First-principles data

harmonic transition-state theory on r2SCAN+rVV10//rev-vdW-DF2 predicts that the reaction Ru(C2H5)Cp(CO)2* + O* → Ru(CH3CH)Cp(CO)2* + OH* on Ru(0001) precovered with 5.0 O per nm² (slab cell with a surface area of 1.59 nm²) (remark: the same calculation in rev-vdW-DF2 missed its lab check on clean surfaces' barriers; may be too fast, as any rise to the separated fragments isn't counted) has a log₁₀(k_1/s⁻¹), forward step, per site with θ = 1 for each adsorbed reactant, T = 200 °C of 1.4, a log₁₀(k_1/s⁻¹), forward step, per site with θ = 1 for each adsorbed reactant, T = 300 °C of 3.4 and a log₁₀(k_1/s⁻¹), forward step, per site with θ = 1 for each adsorbed reactant, T = 400 °C of 4.8. harmonic transition-state theory on rev-vdW-DF2 predicts that CH₃C(C)C(C)CH₂(a) → CH₂C(C)C(C)CH₂(a) + H(a) on RuAl(110)-Al/Ru (remark: this method missed its lab check on barriers) has a log10 of the rate constant of the forward reaction in s⁻¹ at 200 °C of 6.7, a log10 of the rate constant of the forward reaction in s⁻¹ at 300 °C of 7.7, a log10 of the rate constant of the forward reaction in s⁻¹ at 400 °C of 8.4 and a log10(k_rev/s⁻¹) at 300 °C, per site at unit coverages of 5.7. harmonic transition-state theory on optB88-vdW//rev-vdW-DF2 predicts that the formation of CHOH* and O* from HCOOH* on the Mo(110) slab with Cp preadsorbed at a surface density of 2.3 nm⁻² (slab cell with a surface area of 1.75 nm²) (remark: the same calculation in rev-vdW-DF2 missed its lab check on clean surfaces' barriers; the barrier may be too high, as the path starts above the reactants' lowest state) has a log10 of the rate constant of the forward reaction in s⁻¹ at 200 °C of 8.2. harmonic transition-state theory on r2SCAN+rVV10//rev-vdW-DF2 gives the elementary step N₂H₄* → NH₂NH* + H* on CO-covered Ir(111) with 7.8 preadsorbed CO per nm² (slab cell with a surface area of 1.03 nm²) (remark: the same calculation in rev-vdW-DF2 missed its lab check on clean surfaces' barriers; the layer rearranges into a higher form than its reference, and a lower one may exist) a log10 of the rate constant of the forward reaction in s⁻¹ at 200 °C of 5.8, a log10 of the rate constant of the forward reaction in s⁻¹ at 300 °C of 7.1, a log10 of the rate constant of the forward reaction in s⁻¹ at 400 °C of 8.0 and a log10(k_rev/s⁻¹) at 300 °C, per site at unit coverages of 4.8.